Calculated properties

1. rhombohedral ordered KCl0.5I0.5 (R-3m, No. 166): DFT-PBE formation energy -1.77 eV/atom
2. cubic TiW (Pm-3m, No. 221), ε_biax = +0.5% in the (001) plane: revPBE calculated band gap 0.00 eV
3. monoclinic Zr2SbAs3S12 (Pm, No. 6): DFT-r2SCAN volume 29.2 Å³/atom
4. cubic ZrPtSi (F-43m, No. 216), at the lattice parameters of TiPtSi: DFT-HSE06 calculated smallest direct gap 2.605 eV